First-principles data

| Formula | Space group | System | Method | Remark | Vacuum work function [eV] |
|---|---|---|---|---|---|
| tetragonal WMo | No. 129 | (100)-oriented surface, 6.7 Å film | HSE06 hybrid DFT | - | 4.88 |
| TaMo2S6 | - | neutral V_S center (next to 2 Mo and 1 Ta) in a sheet, 27-atom cell | DFT (PBEsol) | doubtful | 5.66 |
| orthorhombic VW5Mo6 | No. 71 | (001)-oriented surface, 19.9 Å film | r2SCAN meta-GGA | - | 4.69 |
| orthorhombic VPd6Cu5 | No. 65 | (010)-oriented surface, 17.5 Å film | HSE12s | - | 4.61 |
| tetragonal CaCu2Al2 | No. 139 | (100)-oriented surface, 4.1 Å film | r2SCAN meta-GGA | - | 3.55 |
| monoclinic WSnS2Te2 | No. 8 | nanosheet, 1 layer | optB88-vdW | doubtful | 5.49 |
| tetragonal Ta3WRu2 | No. 123 | (101)-oriented surface, 9.0 Å film | DFT (PBEsol) | - | 4.36 |
| monoclinic Mg2GaGe | No. 11 | (010)-oriented surface, 7.9 Å film | r2SCAN+SOC | - | 4.18 |
| monoclinic CaPtGe | No. 14 | (001)-oriented surface, 13.9 Å film | DFT (PBEsol) | - | 3.89 |
| NbNiSi2 | P4/nmm | (100) surface, 7.1 Å film | HSE06 hybrid DFT | doubtful | 4.55 |
| Y8Ti | - | slab model of the (100) surface, about 10 Å thick ({110} on the underlying cubic axes), with Sc for the outermost Y | HSE06 hybrid DFT | - | 3.40 |
| La3Bi7 | - | slab model of the (010) surface, about 13 Å thick, with Sb for the outermost Bi | HSE06 hybrid DFT | - | 3.39 |
| Cu2Al5 | - | slab model of the (101) surface, about 8 Å thick, with Pt for the outermost Cu | AM05 | - | 4.09 |
| PtHg | - | (110) film, about 8 Å thick | HSE06 hybrid DFT | - | 4.71 |
| orthorhombic MgSc2In | No. 47 | (110)-oriented surface, 7.7 Å film | SG4 | - | 3.87 |
| W2PtPd3 | - | slab model of the (110) surface, about 9 Å thick (on the ordered crystal's own axes), with Ni for the outermost Pd | r2SCAN meta-GGA | - | 5.10 |
| tetragonal MnPt2Al | No. 123 | (110)-oriented surface, 4.0 Å film | DFT (PBEsol) | not the ground state | 4.83 |
| tetragonal MoIr8 | No. 139 | (100)-oriented surface, 16.3 Å film | SG4 | - | 4.75 |
| Pt4Cu | I4/m | (101) surface, 9.8 Å film | DFT-LDA | - | 5.53 |
| MnS2 | - | As_S center in a sheet, 1 in 24 | r2SCAN meta-GGA | doubtful | 5.99 |
| hexagonal Zr2SbP | No. 194 | (11-20)-oriented surface, 3.8 Å film | BEEF-vdW | - | 4.76 |
| orthorhombic Sr3Ga4 | No. 71 | (010)-oriented surface, 4.7 Å film | DFT (PBEsol) | - | 2.15 |
| trigonal PdNi2Au3Sn6 | No. 164 | (10-10)-oriented surface, 7.1 Å film | HSE06 hybrid DFT | - | 4.19 |
| tetragonal Ta3Nb5 | No. 123 | (110)-oriented surface, 4.6 Å film | r2SCAN+D3(BJ)-ATM | - | 4.47 |
| La4Y4Sc | I4/mmm | (001) surface, 10.1 Å film | HSE06 hybrid DFT | - | 2.64 |
| orthorhombic NbRu6Al5 | No. 71 | (001)-oriented surface, 19.1 Å film | r2SCAN+SOC | - | 4.72 |
| triclinic BaIrO5 | No. 2 | (001)-oriented surface, 13.2 Å film | r2SCAN+D3(BJ) | - | 4.85 |
| monoclinic VTeSe4 | No. 12 | nanosheet, 4 layers | r2SCAN+D3(BJ) | - | 5.68 |
| tetragonal Ru2AuAl3 | No. 123 | (110)-oriented surface, 10.9 Å film | DFT-LDA | - | 5.02 |
| tetragonal Ba2VO4 | No. 139 | (001)-oriented surface, 6.6 Å film | vdW-DF-cx | - | 1.72 |
| tetragonal CaZrP | No. 129 | (100)-oriented surface, 10.2 Å film | HSE06 hybrid DFT | - | 3.46 |
| tetragonal HfTaGe | No. 129 | (001)-oriented surface, 14.8 Å film | r2SCAN meta-GGA | - | 2.90 |